Computed values

- VY3O6 in R-3, No. 148, N-on-O substitution (N(O)) (site 2 of 2), 1 in 24: hybrid DFT (HSE06) (remark: doubtful) computed largest spacing between adjacent energy levels near the Fermi level 3.004 eV
- ordered Mg0.4Cd0.6S0.8Te0.2 in I-4m2, No. 119, Ag-on-Cd substitution (Ag(Cd)) (next to 4 S), 1 in 15: DD-r²SCANH (remark: doubtful: the k-mesh, or the interpolation on it, may be too coarse) computed largest spacing between adjacent energy levels near the Fermi level 1.681 eV, total spin magnetic moment of the cell 1 Bohr magnetons
- Pd3Na2O4 in Immm, No. 71, neutral Na monovacancy (V(Na)), 36-atom cell: OFR2 (remark: doubtful) computed largest spacing between adjacent energy levels near the Fermi level 0.542 eV
- pyrite-type GeN2 in Pa-3, C substituting for N, 1 in 16: hybrid DFT (HSE06) computed largest spacing between adjacent energy levels near the Fermi level 3.144 eV, computed energy gap between occupied and unoccupied states 0.000 eV
- Ge5Si7 in P-4m2, No. 115: DFT (PBEsol) computed largest spacing between adjacent energy levels near the Fermi level 0.314 eV, computed energy gap between occupied and unoccupied states 0.314 eV
- CaLaFeSnO6 in Pc, N substituting for O (site 6 of 6), 1 in 24: DFT (r2SCAN) (remark: not the ground state) computed largest spacing between adjacent energy levels near the Fermi level 0.961 eV, computed energy gap between occupied and unoccupied states 0.961 eV
- CaSr4Ba7 in P-3m1, No. 164, Y-on-Sr substitution (Y(Sr)) (site 1 of 2), 1 in 16: B3LYP (remark: doubtful) computed largest spacing between adjacent energy levels near the Fermi level 0.496 eV, computed energy gap between occupied and unoccupied states 0.496 eV, total spin magnetic moment of the cell 3 Bohr magnetons, maximum atom-resolved spin moment 0.299 Bohr magnetons
- KSe in P-62m, neutral K interstitial, 36-atom cell: hybrid DFT (HSE06) computed largest spacing between adjacent energy levels near the Fermi level 1.123 eV, computed energy gap between occupied and unoccupied states 0.000 eV, maximum atom-resolved spin moment 0.053 Bohr magnetons